Calculated properties

compound	symmetry	case	method	remark	result
Si–C bond-breaking reaction of Si(OH)3-CH2SiH3 (a cluster modeling SiC or SiCO) with OH⁻ in water	-	1 further explicit water, etchant at 1 mol/L, associative path	B3LYP-D4/C-PCM	this method missed its lab check; with so few waters the separated reactants lie too high, so the etchant seems too reactive	Gibbs energy rise at 25 °C (between the two points that set ωB97M-V's barrier) 116.9 kJ/mol
ZrCo3B2	P6/mmm	r2SCAN structure	PBEsol + Boltzmann transport with a constant mean free path	the same calculation in r2SCAN missed its lab check; the lattice has imaginary phonons at 295 K in one or more functionals; the mean Hall coefficient's sign depends on the scattering that is assumed; so anisotropic that a polycrystal's value can lie far from the mean	apparent carrier density from the size of the mean Hall coefficient at 295 K 11.0 ×10²² cm⁻³; Hall mobility at 295 K per nm of mean free path 0.581 cm²/(V s)
clean (110) surface of tungsten	-	reaction Hf(OiPr)4 → Hf(OiPr)3* + OiPr* (Hf(OiPr)4 = tetraisopropoxohafnium) at a full inhibitor layer of butanethiol (bound by BuSH → C4H9* + S* + ½ H2; 2.7 per nm²), 1.48 nm² supercell	r²SCAN+rVV10	an unconfirmed saddle; the inhibitors move aside, over an unknown barrier	Bader charge of the reacting Hf atom at the transition state 2.55 e; Bader charge of the reacting O atom at the transition state -1.16 e
W_Ga-H complex near the a-SiO2/a-InGaZnO4 interface	-	distance from interface 1 into the amorphous InGaZnO4: 6.1 Å	HISS	one site in one model; shallow levels aren't counted; the passivant doesn't stay bonded at the defect; includes a wider rearrangement of the stack	stable charge with the Fermi level at the VBM of amorphous InGaZnO4 4 e; stable charge with the Fermi level at the CBM of amorphous InGaZnO4 2 e
t-phase HfO2 (space group P42/nmc)	-	in-plane lattice fixed to the polar phase's (111) plane at +1% biaxial strain, most stable orientation of this phase	PBEsol	not checked against measurements	shortest edge of the pseudocubic cell 5.057 Å; middle edge of the pseudocubic cell 5.058 Å; longest edge of the pseudocubic cell 5.188 Å
wurtzite-structure Al0.75Sc0.25N with 2.08% of its cation sites occupied by Y	-	zero stress, one Al35Sc12YN48 special quasirandom structure (SQS), single-domain	PBEsol	not checked against measurements	piezoelectric constant e33 2.36 C/m²; piezoelectric constant e31 -0.74 C/m²; piezoelectric constant e15 -0.30 C/m²; piezoelectric constant e31,f of a clamped film -2.10 C/m²
one Fe atom on free-standing monolayer 1H-MoS2 with a vacancy of one Mo and three of its S neighbours (cut from the upper face)	-	where it lands from above	r²SCAN+rVV10	this method missed its lab check	height above the sheet's mid-plane -0.18 Å
dissociative electron ionisation of an isolated GaH2Cl molecule giving neutral GaH2, Cl⁺ and 2 outgoing electrons	-	-	ωB97M-V//ωB97X-D3(BJ)	not checked against measurements	thermochemical threshold energy at 0 K 17.54 eV